PET-OMAD-S (machine-learned potential) gives Ga5P4As (Imm2) an E_f of -0.38 eV atom⁻¹.
SCAN predicts that cubic IrGaGe (F4̄3m, #216) has an E_f of -0.42 eV atom⁻¹.
MACE-MPA-0 (machine-learned potential) gives triclinic Pb₂HgSeTe₂ (P1, #1) an E_f of -0.33 eV atom⁻¹.
hybrid DFT (HSE06) gives monoclinic Rb₂NaInI₂Cl₂ (P2/m, #10) an E_f of -1.49 eV atom⁻¹.